Simulation summary

| formula | case | functional | remark | result |
|---|---|---|---|---|
| 8-formula-unit perovskite BaTiO3 cell containing 1 W in place of Ti and 1 vacant Ba site | lowest arrangement found, stress-free, space group R3m | GGA-PBEsol | not checked against measurements | lowest non-acoustic phonon frequency at the gamma point (39-atom cell, LO-TO splitting omitted) 67 cm⁻¹; highest optical phonon frequency at q = 0 (39-atom cell, no non-analytical correction) 836 cm⁻¹ |
| anatase TiO2 co-doped with 1 P on Ti and 1 N on O sites per 16 formula units | lowest arrangement found, stress-free, space group P1 | GGA-PBEsol | not checked against measurements | lowest non-acoustic phonon frequency at the gamma point (48-atom cell, LO-TO splitting omitted) 61 cm⁻¹; highest optical phonon frequency at q = 0 (48-atom cell, no non-analytical correction) 1022 cm⁻¹ |
| Nb-alloyed KTaO3 perovskite with 2 Nb on the Ta sublattice per 8 formula units | one quasi-random cell, stress-free, space group Cm | GGA-PBEsol | not checked against measurements | lowest non-acoustic phonon frequency at the gamma point (40-atom cell, LO-TO splitting omitted) 58 cm⁻¹; highest optical phonon frequency at q = 0 (40-atom cell, no non-analytical correction) 913 cm⁻¹ |
| perovskite SrZrO3 with 1 Ce for Zr in 8 formula units | stress-free, space group P-1 | GGA-PBEsol | not checked against measurements | lowest non-acoustic phonon frequency at the gamma point (40-atom cell, LO-TO splitting omitted) 64 cm⁻¹; highest optical phonon frequency at q = 0 (40-atom cell, no non-analytical correction) 762 cm⁻¹ |
| anatase cell of 16 TiO2 units with 1 Er and 1 Ta occupying Ti positions | lowest arrangement found, stress-free, space group P1 | GGA-PBEsol | not checked against measurements | lowest non-acoustic phonon frequency at the gamma point (48-atom cell, LO-TO splitting omitted) 50 cm⁻¹; highest optical phonon frequency at q = 0 (48-atom cell, no non-analytical correction) 882 cm⁻¹ |
| (Y, V) co-doped rutile TiO2 with 1 Y and 1 V on Ti sites in 16 formula units | lowest arrangement found, stress-free, space group Cm | GGA-PBEsol | not checked against measurements; the rutile cell can't hold a distortion that may lower it; its symmetry isn't settled; a negative frequency is imaginary | lowest non-acoustic phonon frequency at the gamma point (48-atom cell, LO-TO splitting omitted) -4 cm⁻¹; highest optical phonon frequency at q = 0 (48-atom cell, no non-analytical correction) 832 cm⁻¹ |
| (N, F) co-doped SrZrO3 perovskite (1 N and 1 F on O sites per 8 f.u.) | lowest arrangement found, stress-free, space group P1 | GGA-PBEsol | not checked against measurements | lowest non-acoustic phonon frequency at the gamma point (40-atom cell, LO-TO splitting omitted) 64 cm⁻¹; highest optical phonon frequency at q = 0 (40-atom cell, no non-analytical correction) 888 cm⁻¹ |